DFT results

Calculations on [WO(OH)₄(H₂O)]− in water (octahedrally coordinated, doublet spin state) with ωB97M-V/SMD//B3LYP-D4 with 12 explicit outer waters yield a mean IAO-derived total charge carried by the outer-shell waters of -0.33 e.
Calculations on C<sub>2</sub>H<sub>4</sub>N<sub>3</sub>⁺ dissolved in water (singlet, protonated at ring N ×2; ligand, in any protonation state: 1,2,4-triazole) with ωB97M-V/SMD//B3LYP-D4 with 12 explicit outer waters yield a mean IAO-derived total charge carried by the outer-shell waters of 0.18 e.
With ωB97M-V/SMD//B3LYP-D4 with 12 explicit outer waters, we obtain for [W(OH)₄(H₂O)₂] in aqueous solution (octahedrally coordinated, triplet spin state) a mean IAO-derived total charge carried by the outer-shell waters of -0.03 e.
Calculations on CH<sub>6</sub>N⁺ dissolved in water (singlet; ligand, in any protonation state: methylamine) with ωB97M-V/SMD//B3LYP-D4 with 12 explicit outer waters yield a mean IAO-derived total charge carried by the outer-shell waters of 0.17 e.